Computed values

| compound | symmetry | system | theory | remark | result |
|---|---|---|---|---|---|
| a-Al2O3 with OH coverage of 7.2 nm⁻² | - | surface Al atom (bonded to 4 O, and to O of the adsorbate; 1.8 Å below the adsorbate-free surface's top heavy atom) beside reacted CF3COOH (split into C2F3O2 (on Al) and H (on O)), 0.90 nm⁻² coverage | r2SCAN ΔSCF on r2SCAN+rVV10 geometries | its lab check passed, but had no case like this; one small patch, and a learned potential made the glass; the surface is metastable, as it has a lower form; other products may be lower | Al 2p3/2 binding energy shift relative to the substrate peak 0.50 eV; Al 2p3/2 BE shift from the substrate line (initial-state part only) 0.30 eV; final-state relaxation term in BE(Al 2p3/2) − BE(substrate Al 2p3/2) 0.20 eV |
| In-Ga-Zn oxide (amorphous, 1:4:1 metal atomic ratio) | - | Zn atom (bonded to 4 O at 1.87 to 2.07 Å), melt-quench model no. 1, without defects | LAK on r2SCAN geometries | such values missed their lab check; a learned potential made the glass | ⁶⁷Zn quadrupole coupling constant (C_Q) 26.8 MHz |
| (001)-oriented ferroelectric BaTiO3 film (P4mm) sandwiched between short-circuited nickel-terminated NiAl(001) electrodes | - | 16 cation planes thick, ending in TiO2 below and BaO above, CsCl-type NiAl strained to fit the film, abrupt single-domain model, polarized toward the top interface, reached by spontaneous reversal from the opposite polarity | r2SCAN+rVV10 | not checked against measurements; a band edge is near the Fermi level in r2SCAN+rVV10, so carriers may spill into the film | out-of-plane polarisation P_⊥ (film-centre structure, zero field) 33.7 μC/cm2; electric displacement D at the film center 33.6 μC/cm2 |
| substitutional N at the Ti site 1.3 Å below the Al-terminated γ-TiAl(110) surface | - | orientation in four-atom-cell notation, N does not stay on the site upon relaxation | BEEF-vdW on rescaled rev-vdW-DF2 geometries | the same calculation in rev-vdW-DF2 missed its lab check on pure metals | substitution energy of N for Ti (N referenced to gas-phase NH3 minus 3/2 H2, Ti to solid Ti) 0.91 eV; energy of the impurity at this site relative to the same kind of site 4.2 Å deep (negative means more stable here) 0.16 eV |
| Ti-doped stepped Rh(211) (one dopant atom on the Rh site 4.5 Å below the surface) | - | - | r2SCAN+rVV10 on rescaled rev-vdW-DF2 geometries | the same calculation in rev-vdW-DF2 missed its lab check on pure metals; the slab may have a lower magnetic state | substitutional energy of Ti at the Rh site (μ_Ti and μ_Rh from the pure solids) -2.37 eV |
| SiO2 layer on the 4H-SiC(1-100) surface | - | C dangling bond (backed by three Si) (charge 0; spin moment 1 μB; 1.4 Å into the 4H-SiC from the interface; nearest its centre are C at 0.0 Å, Si at 1.8 Å and Si at 1.8 Å) in a stack | PBEsol on HSE06 geometries | atoms' shifts narrowly missed their lab check; one small model of the interface | change in initial-state C 1s binding energy caused by the defect at one atom 0.0 Å from its centre 0.41 eV; average initial-state Si 2p BE shift due to the defect for 3 atoms 1.8 Å from its center -0.06 eV; average initial-state C 1s BE shift due to the defect for 3 atoms 2.9 Å from its center 0.05 eV; average initial-state C 1s BE shift due to the defect for 6 atoms 3.1 Å from its center -0.01 eV; change in initial-state Si 2p binding energy caused by the defect at one atom 3.3 Å from its centre -0.01 eV; change in initial-state O 1s binding energy caused by the defect at one atom 3.4 Å from its centre -0.06 eV |
| InGaZnO4 in the amorphous state | - | O atom (bonded to 3 In and 1 Ga; to 2 In and 1 Ga without the defect; 3.14 Å from the defect) at an O vacancy holding two H (charge 0; as one H on metal and a hydroxyl; the missing O was bonded to 3 In; nearest metals In at 2.0 Å, In at 2.1 Å, In at 2.3 Å, Zn at 3.0 Å and Zn at 3.2 Å) | LAK on r2SCAN geometries | such values missed their lab check; a learned potential made the glass; it may ionize in a larger cell; includes a lasting rearrangement of the glass | ¹⁷O quadrupole coupling constant (C_Q) -1.55 MHz |
| cubic diamond (C) | - | substitutional W dopant, charge +2, atom: C with 4 C at 1.52 to 1.63 Å and 1 W at 2.18 Å, 2.2 Å from the defect | PBEsol ΔSCF on r2SCAN geometries | such values missed their lab check | ΔE_B(C 1s) relative to the perfect crystal 2.47 eV |
| Se interstitial inside the layer of free-standing monolayer 2H-WSe2 | - | - | rev-vdW-DF2 | the same atoms are lower as another defect; such values missed their lab check | trap level E_t − E_v (2+/+) -0.38 eV; trap depth E_c − E_t (2+/+) 1.98 eV; vacuum-aligned ε(+2/+1) -5.69 eV; trap level E_t − E_v (+/0) 0.47 eV; trap depth E_c − E_t (+/0) 1.13 eV; vacuum-aligned ε(+1/0) -4.84 eV |
| H interstitial in an Mo(110)/amorphous Al2O3/Mo(110) stack | - | 1.3 angstrom from the electrode's outer atomic plane at interface no. 1, 8.9×10¹³ per square centimetre | GGA-PBEsol | one site in one model; not checked against measurements | E_f at the electrode's E_F (H2 molecule reference) -0.71 eV |
| rutile SnO2 | P42/mnm | interstitial O, in its lowest form at each charge | DD-r2SCAN | not checked against measurements | Ω_rel for q = +2 with E_F at the valence-band maximum 7.3 Å^3; V_rel (q = +2, E_F = CBM) 24.5 Å^3; rate of change of the formation energy with equibiaxial tensile strain in (001), charge +2, Fermi level at the top of the valence band -136 meV/%; lowest slope of formation energy vs. tensile strain among defect orientations, uniaxial stress along [100], charge +2, Fermi level at the valence band maximum -51 meV/%; formation energy change per unit tensile strain under [100] uniaxial stress, highest value over orientations, q = +2, E_F at the valence band maximum -3 meV/% |
| β-ZrF4(100) slab | - | reaction Zr* + 4 F* + 4 Zn(C2H5)2(g) → Zr vacancy + Zr(C2H5)4(g) + 4 ZnF(C2H5)(g) at a top Zr atom (originally bonded to 6 F), 1.54 nm² surface cell | rev-vdW-DF2//r2SCAN+rVV10 | r2SCAN+rVV10 missed its lab check on which materials etch | overall reaction energy per atom removed 7.59 eV |
| the gas-phase dissociative ionization e⁻ + SnH2(iPr) → SnH2 + iPr⁺ + 2 e⁻ | - | - | r2SCAN-D4//ωB97X-D3(BJ) | not checked against measurements | thermochemical threshold at 0 K 8.76 eV |
| NH2/NH-terminated β-Si3N4(0001) (6.0 NH2/nm², 6.0 NH/nm²) | - | etch step (*N)2(*NH)SiCl + HF(g) → (*N)2(*NH)SiF + HCl(g) (HF replacing Cl), 1.50 nm² surface cell | r2SCAN+rVV10 | - | vacuum-aligned HOMO level of the starting slab -4.51 eV; slab LUMO energy vs. vacuum before the reaction step -0.60 eV; Δμ_z per cell (TS − initial surface, z pointing out of the surface) -0.67 e Å |
| hydrolytic cleavage of the silicon–oxygen bond of the SiO2 model compound Si(OSiH3)3-OH by H2O in an aqueous medium | - | 3 additional explicit water molecules, pure water, associative mechanism | ωB97M-V/SMD//B3LYP-D4 | this method missed its lab check | electronic energy of adduct INT3 minus the sum of the electronic energies of the isolated reactants -11.7 kJ/mol; ΔE_elec of TS4 (Si–O cleavage) vs. separated reactants -4.2 kJ/mol; ΔE_elec of the product complex vs. separated reactants -36.3 kJ/mol |
| P21/c ZrO2 with 6.25% of the cations replaced by Si | - | in-plane lattice fixed to the polar phase's (111) plane at 0% biaxial strain, most stable orientation of this phase, one Zr30Si2O64 special quasirandom structure | r2SCAN+rVV10 | not checked against measurements; the monoclinic phase is strongly distorted | total energy difference with respect to the Pca2_1 ferroelectric film 33.0 meV per formula unit |
| gaseous CoMe | - | name: methylcobalt | binary-encounter-Bethe (BEB) theory on Hartree-Fock orbitals with an ωB97M-V threshold | not checked against measurements; Hartree-Fock's electronic state may differ from DFT's | total ionisation cross section σ_ion for 8 eV electrons 0.0715 Å²; total ionisation cross section σ_ion for 10 eV electrons 0.486 Å²; total ionisation cross section σ_ion for 12 eV electrons 0.993 Å²; total ionisation cross section σ_ion for 15 eV electrons 1.78 Å²; total ionisation cross section σ_ion for 20 eV electrons 3.11 Å²; total ionisation cross section σ_ion for 30 eV electrons 4.85 Å² |
| W(CO)6 adsorbed on bare W(110) | - | coverage 0.88 per nm², intact | r2SCAN+rVV10 | partly dissociated, with a bond stretched by over 18%; at best metastable, as a reacted form is lower in r2SCAN+rVV10 | d(W_ads–W_surf), shortest 2.71 angstrom; length of the shortest adsorbate-to-surface C-W bond 2.02 angstrom; length of the shortest adsorbate-to-surface O-W bond 2.10 angstrom; maximum change in W–C bond length upon adsorption 0.539 angstrom; maximum change in C–O bond length upon adsorption 0.240 angstrom |
| the reaction SiH3F* → SiH3* + F* on Co/Si-terminated CoSi(100) | - | - | rev-vdW-DF2 | this method missed its lab check; the saddle has no imaginary mode on a rigid slab; it probably has a faster way to split | forward barrier E_a,fwd, referenced to the adsorbed reactant 0.29 eV; energy of the activated complex relative to the reactant in the gas phase -0.88 eV |
| In-Ga-Zn oxide (amorphous, 1:1:4 metal atomic ratio) | - | O atom (bonded to 1 Ga and 3 Zn; 3.94 Å from the defect) at interstitial H (charge -1; as H on metal; nearest metals Zn at 1.6 Å, Zn at 1.9 Å, Zn at 2.6 Å, Zn at 2.8 Å and Zn at 2.9 Å) | HSE06 on r2SCAN geometries | such values missed their lab check; a learned potential made the glass; usually not the lowest form at this charge; includes a lasting rearrangement of the glass | ¹⁷O quadrupole coupling constant (C_Q) 2.48 MHz |
| Ir(111) + 5.2 Cl/nm² (adsorbed on the bare surface) | - | 0.76 nm² surface cell | r2SCAN+rVV10 | from a provisional projection | ⟨ICOHP⟩ of the Cl–Ir bonds of an fcc-site Cl adatom bonded to 3 Ir -1.64 eV; average Cl-Ir bond order (ICOBI) for added Cl at an fcc hollow site bonded to 3 Ir 0.24 |
| free pair of neutral helium and iodine atoms | - | helium projectile, iodine target at rest, energies in the laboratory system, classical scattering by the repulsive branch of the lowest state identified | scalar-relativistic r2SCAN | not checked against measurements | stopping cross section due to elastic nuclear collisions at 103 eV 11.7 eV Å²; stopping cross section due to elastic nuclear collisions at 309 eV 17.6 eV Å²; stopping cross section due to elastic nuclear collisions at 1032 eV 23.1 eV Å²; stopping cross section due to elastic nuclear collisions at 3095 eV 25.8 eV Å² |
| one Al atom on a free-standing trigonal-prismatic (1H) WS2 monolayer missing one S atom from its upper face | - | - | RPBE on r2SCAN+rVV10 geometries | not checked against measurements; assumes that the spin changes freely | through-sheet diffusion barrier from above, starting at the landing site 4.97 eV; activation energy for passing through the sheet from below, starting from the landing site 4.60 eV |
| (2×1)-reconstructed Si(100) surface with one H per dimer atom, to which 1.7 HF per nm² are then added | - | recoil ejection of F from the surface, single trajectory, F bonded to 1 surface Si atom and 0.13 Å lower than the highest atom, given 7.781 eV of kinetic energy along the outward normal, 1.18 nm² supercell, T = 0 K | r2SCAN molecular dynamics | - | fluorine height increase Δh at 6.26 fs 0.54 angstrom; fluorine height increase Δh at 13.45 fs 1.07 angstrom; fluorine height increase Δh at 20.51 fs 1.50 angstrom; fluorine height increase Δh at 31.01 fs 2.03 angstrom; fluorine height increase Δh at 43.01 fs 2.51 angstrom; fluorine height increase Δh at 58.01 fs 3.02 angstrom |